CoNiSi4 (space group R-3m), Ge substituting for Si (10-fold site), 1 in 16
functional: rSCAN
remark: doubtful: it includes the strain energy of another functional's geometry
substitution energy E_sub: 0.77 eV